| Compound | Symmetry | System | Functional | Remark | Result |
|---|---|---|---|---|---|
| BaSrLaFeO6 | F-43m, cubic | - | MS2 | not the ground state | maximum spin magnetic moment on a single atom 2.464 Bohr magnetons |
| ScCoCuIn(110) slab | F-43m, cubic | 8.8 Å thick film | hybrid DFT (HSE06) | doubtful: it includes the strain energy of another functional's geometry | surface formation energy 1.6 J m⁻² |
| Sc2PdZn5 | P2_1/m, monoclinic | hafnium at the scandium position (10-fold site), 1 in every 8 substituted | hybrid DFT (HSE06) | - | DOS within ~0.4 eV of E_F 0.357 states/eV per atom |
| Sr3Pd7Si2 | C2/m | - | DFT (PBEsol) | - | DOS within ~0.4 eV of E_F 0.394 states/eV per atom |
| Mg12RhIn3 | P4/mmm | - | DFT (LDA) | - | DOS within ~0.4 eV of E_F 0.408 states/eV per atom |
| GaAl3Sb4 | Pmm2, orthorhombic | - | hybrid DFT (HSE06) | - | calculated largest spacing between adjacent energy levels near the Fermi level 1.387 eV; calculated HOMO-LUMO energy gap ΔE_HL 1.387 eV |
| RhZnBi4 | P4/mmm, tetragonal | - | hybrid DFT (HSE06) | - | bulk modulus B 70 GPa |
| Mg3Pt3Al2 | P6_3/mcm, hexagonal | neutral interstitial platinum, 32 atoms per supercell | hybrid DFT (HSE06) | - | DOS within ~0.4 eV of E_F 0.289 states/eV per atom |
| Mg2HfTiN4 | P2/m | neutral Ti vacancy, 32-atom cell | DFT (PBEsol) | - | total spin magnetic moment of the cell 2.026 Bohr magnetons; maximum spin magnetic moment on a single atom 0.285 Bohr magnetons |
| Cd4HgSeTe4 | I-4, tetragonal | - | PET-OMat-S+D3(BJ) (machine-learned potential) | - | cell volume per atom 34 Å³ per atom |
| RhCo2Pt | - | (100) film, roughly 7 Å in thickness, outermost Co sites occupied by Ni | DFT (PBEsol) | - | DOS within ~0.2 eV of E_F 1.581 states/eV per atom; electron spin polarization in an energy window around E_F -29.52 %; maximum spin magnetic moment on a single atom 1.896 Bohr magnetons |
| LaNbO4(010) slab | P2/c, monoclinic | 11.3 Å thick film | HSEsol+SOC | doubtful: it includes the strain energy of another functional's geometry | surface formation energy 1.2 J m⁻² |
| RuCuO4 | Pnc2, orthorhombic | titanium at the ruthenium position, 1 in every 4 substituted | DFT (r2SCAN) | - | a-axis lattice constant 4.887 Å; lattice constant b 4.407 Å; lattice parameter c 5.557 Å; ⟨d⟩ from the doped site to its 6 NNs 1.962 Å; relative variation of the volume per atom -0.869 % |
| NbSiSb(101) slab | P4/nmm, tetragonal | 6.6 Å thick film | DFT (r2SCAN) | - | surface formation energy 1.7 J m⁻² |
| Mo3S3Br | R-3, rhombohedral | neutral molybdenum-on-bromine antisite, 28 atoms per supercell | DFT (PBEsol) | - | DOS within ~0.4 eV of E_F 0.422 states/eV per atom |
| MgTa2N4 | Cmcm, orthorhombic | neutral nitrogen vacancy (next to 4 Ta), 42 atoms per supercell | DFT (PBEsol) | doubtful | total spin magnetic moment of the cell 0.331 Bohr magnetons; maximum spin magnetic moment on a single atom 0.016 Bohr magnetons |